Calculated properties

compound & symmetry & case & functional & remark & result \\
\hline
(0001)-oriented wurtzite-phase ZnO, surface-hydroxylated to 5.6 bridging OH groups/nm² & - & surface O atom (bonded to Zn, and to Si of the adsorbate; accepting an H bond from O; 0.7 Å above the adsorbate-free surface's top heavy atom) beside reacted SiCl4 (split into Cl3Si (on O) and Cl (on Zn)), θ = 0.92 nm⁻² & PBEsol ΔSCF on r²SCAN+rVV10 geometries & its lab check passed, but had no case like this; the slab has an unscreened polarization field; the slab's own field lowers the top's lines by roughly 0.2 eV against the substrate's; other products may be lower & O 1s XPS peak position on a binding-energy scale zeroed at the adsorbate-free surface's vacuum level and calibrated with one measured line 534.39 eV; O 1s BE shift from the substrate signal 0.86 eV \\
Cu$_{2}$O(100) slab with 5.6 bridge-bonded OH per nm² (native Cu oxide model) & - & H2O adsorbed on a full inhibitor layer of acetylacetone (enol) (bound by Hacac + OH* → C5H7O2* + H2O; 2.8 per nm²), in-plane cell area 1.43 nm² & r²SCAN+rVV10 & - & adsorption-induced change in cell dipole moment, positive with the positive end outward -0.12 e Å; zero-point vibrational energy correction to E$_{ads}$ 0.11 eV; entropy change upon adsorption within the harmonic approximation, T = 250 °C, p = 1 bar -150 J/(mol K) \\
the reaction CH2CHC(CCH)CHC* → CHCHC(CCH)CHC* + H* on Ru(10-15) & - & - & optB88-vdW//rev-vdW-DF2 & not checked against measurements & reaction energy with each species adsorbed separately -0.03 eV \\
NbCl$_{5}$ on am-Al$_{2}$O$_{3}$ with a surface OH concentration of 7.2×10¹⁴ cm⁻² & - & molecularly adsorbed at 0.90 per nm² & rev-vdW-DF2//r²SCAN+rVV10 & not checked against measurements; one small patch, and a learned potential made the glass; the surface is metastable, as it has a lower form & E$_{ads}$ (negative for stable adsorption) -1.73 eV \\
rebonded SB steps on clean Si(001)-(2×1) & - & reaction SiHCl3(g) → SiCl3* + H* (dissociative adsorption) at two neighbouring rebonded atoms at a step's foot (bare Si and bare Si), in-plane supercell area 4.73 nm² & rev-vdW-DF2//r²SCAN+rVV10 & r2SCAN+rVV10 missed its lab check on barriers; a structure isn't fully relaxed; its electronic state is in doubt; the steps were kept buckled, though a level form with spins is lower in some methods & activation barrier relative to the adsorbed state 0.10 eV; apparent activation energy (TS relative to the separated reactants) -0.37 eV; reverse activation barrier E$_{a}$(rev) 2.05 eV; E$_{a}$,overall (largest energy increase from any state to a later one) 0.10 eV \\
the reaction SiH4* + I* → SiH3* + HI* on Si-terminated ZrSi2(021) (axes c < a < b) & - & - & rev-vdW-DF2 & this method missed its lab check & reaction barrier referenced to the separately adsorbed reactants 1.55 eV \\
low-density non-crystalline InGaZnO$_{4}$ (mass density 5.24 g/cm³) & - & Zn atom (bonded to 4 O at 1.93 to 2.03 Å), quenched sample no. 8, free of defects & HSE06 on r²SCAN geometries & such values missed their lab check; a learned potential made the glass & C_Q(⁶⁷Zn) 16.3 MHz \\
the gas-phase dissociation SnH3⁻ → SnH2⁻ + H & - & - & ωB97M-V//ωB97X-D3(BJ) & not checked against measurements & dissociation energy D_0 2.76 eV \\
rock salt Al0.83Sc0.17N with compensating vacancies on 4.17% of the cation sites and compensating vacancies on 4.17% of the N sites & - & fully relaxed Al$_{38}$Sc$_{8}$N$_{46}$ supercell, one special quasi-random structure & DFT-PBEsol & the same calculation in r2SCAN+rVV10 missed its lab check & total energy difference with respect to the wurtzite phase 37.4 meV per formula unit \\
wurtzite GaN & #186 & Ga-site Be ($\mathrm{Be_{Ga}}$), net magnetization 1 μB (q = 0), 0 μB (q = -1) & DFT-HSE06 & this level is far from its measurements; from an extrapolated curve; such values missed their lab check & E(q = 0, R$_{eq}$ of q = -1) − E(q = 0, R$_{eq}$ of q = 0) 0.86 eV; Huang-Rhys parameter for charge state 0, from the relaxed geometry of charge state -1 23 \\
Pd$_{2}$Ga & #62 & r2SCAN-optimized geometry with lattice parameters b < a < c & DFT-HSE06 & - & product of bulk resistivity and electron mean free path for current along a, with constant mean free path 21.3 ×10⁻¹⁶ Ω m²; product of bulk resistivity and electron mean free path for current along b, with constant mean free path 11.3 ×10⁻¹⁶ Ω m²; ρ₀λ product along c (constant mean free path approximation) 10.7 ×10⁻¹⁶ Ω m²; product of bulk resistivity and electron mean free path ρ$_{0λ}$ (constant λ, conductivity averaged over directions) 13.1 ×10⁻¹⁶ Ω m² \\
carbon-doped HfO$_{2}$ in the polar Pca2_1 phase, C on 3.12% of cation sites & - & fully relaxed Hf$_{31}$CO$_{64}$ supercell, one special quasi-random structure & r²SCAN+rVV10 & - & ε$_{r}$^S (static, mean) 20.2; static dielectric tensor component ε$_{11}$ at fixed strain, with 1 along the long axis a 18.4; ε$_{22}$^S (static) 21.0; static dielectric constant along the polar c axis at fixed strain 21.3 \\
InAs (F-43m) with Sn on 1.56% of the In sites (2.8×10²⁰ cm⁻³) & - & periodic array of neutral dopants, at the undoped r2SCAN+rVV10 lattice, no spin-orbit coupling & DFT-r2SCAN & not checked against measurements; the Fermi level is uncertain; the sampled k-points may miss some valleys & E$_{F}$ − E$_{C}$ 1.195 eV \\
CaNi$_{4}$B & #191 & r²SCAN geometry & DFT-HSE06 & - & ⟨v$_{F}$⟩ 5.18 ×10⁵ m/s \\
non-crystalline Ga$_{2}$O$_{3}$ & - & O atom (bonded to 2 Ga; 3.08 Å from the defect) at an O vacancy (charge +2; the missing O was bonded to 4 Ga; nearest metals Ga at 2.1 Å, Ga at 2.2 Å, Ga at 2.3 Å, Ga at 2.4 Å and Ga at 3.3 Å) & DFT-r2SCAN & not checked against measurements; a learned potential made the glass; without the cell's charged background, about 0.2 eV higher per unit of positive charge; with the core hole its sign may differ & O 1s BE shift (initial state only) vs. mean O BE of the defect-free film -0.83 eV; initial-state oxygen 1s core-electron binding energy minus that of the same atom without the defect 0.25 eV \\
the reaction Al(N(CH3)2)(Cp)* → Al(N(CH3)2)* + (Cp)* on Al-terminated θ-CuAl2(001) & - & - & r²SCAN+rVV10//rev-vdW-DF2 & this method puts whole depositions too far uphill & reaction energy with each species adsorbed separately 0.25 eV \\
coincidence interface of Cu(111) with two sheets of 2H-MoS2 & - & domain-matched at 19:12 surface unit cells, 6.6° twist, MoS$_{2}$ carrying strains of -0.2% and -0.2% & r²SCAN+rVV10 & an idealized interface & shortest Cu–Mo interatomic distance across the interface 3.98 Å; shortest Cu–S interatomic distance across the interface 2.30 Å \\
near-interface Si dangling bond (back bonds: 2 N, 1 O) in Si$_{2}$N$_{2}$O on Si(001) & - & 3.5 Å into the amorphous Si2N2O from interface 1, total charge 0, reaction: Si• + H2O → Si-OH + H & HISS & one path at one site in one model; the released atom ends up bonded, not free; not checked against measurements & E$_{IS}$ relative to neutral DB + H$_{2}$O(g) -0.01 eV; transition-state energy relative to the isolated neutral dangling bond and gas-phase H$_{2}$O 1.27 eV; final-state energy, E$_{FS}$, with the bare neutral dangling bond and H$_{2}$O in the gas phase as the energy zero -0.07 eV \\
the reaction Ti(N(CH3)2)4* → Ti(CH3NCH2)(N(CH3)2)3* + H* on Si-terminated C54-TiSi2(111) & - & - & harmonic transition-state theory on rev-vdW-DF2 & this method missed its lab check on barriers; the barrier may be too low, as DFT didn't follow the whole path & log10 of the forward rate coefficient in s⁻¹ at 200 °C 0.5; log10 of the forward rate coefficient in s⁻¹ at 300 °C 2.5; log10 of the forward rate coefficient in s⁻¹ at 400 °C 4.0; log₁₀(k_−1/s⁻¹), reverse step, per site with θ = 1 for each reacting adsorbate, T = 300 °C 4.4; log10 of the fraction of gas-phase collisions with the surface that lead to reaction at 300 °C -4.8 \\
(Si2Ga)≡N• dangling bond near the Si$_{3}$N$_{4}$/polar GaN interfaces & - & 1.1 Å into the amorphous Si3N4 from interface 1, the Ga face, (0001), of GaN against Si3N4, total charge 0, reaction: N-H + H′2 → N-H′ + HH′ & RPBE & one path at one site in one model; not checked against measurements & forward reaction barrier 2.89 eV; backward barrier 2.89 eV; ΔE$_{rxn}$ 0.00 eV \\
NbOI$_{2}$-type NbOCl$_{2}$ monolayer & - & in a form with no polar shift, on the polar form's lattice & DFT-PBEsol & not checked against measurements & relative energy vs. the polar state 34.93 meV per 8-atom cell \\
gaseous Ir(OAc) & - & name: (acetato)iridium & ωB97M-V//ωB97X-D3(BJ) & not checked against measurements; a ground state's spin is unsure; not a one-electron transition, so may not be a spectrum's first strong band & vertical ionization energy 8.07 eV \\
reaction Mo((CH3)3CN)2(CH3NCH2)(N(CH3)2)* → Mo((CH3)3CN)2(N(CH3)2)* + CH3NCH2* on Si-terminated hexagonal MoSi2(10-11) & - & - & optB88-vdW//rev-vdW-DF2 & the same calculation in rev-vdW-DF2 missed its lab check; only an estimate, as no saddle converged & energy barrier for the surface reaction from the adsorbed initial state 0.81 eV \\
O-site F in amorphous In-Zn mixed oxide ([In]:[Zn] = 1:5) & - & O site originally coordinated by two Zn at 1.98 and 2.01 Å and two In at 2.16 and 2.23 Å & DFT-HSE06 & a learned potential made the glass; not checked against measurements; one site in one model & energy change on filling the oxygen vacancy from ½F$_{2}$ (charge 0 before and +1 after, Fermi level at the conduction band edge, negative if favourable) -4.64 eV; energy change on filling the oxygen vacancy from ½F$_{2}$ (charge +2 before and +1 after, Fermi level at the conduction band edge, negative if favourable) -4.74 eV \\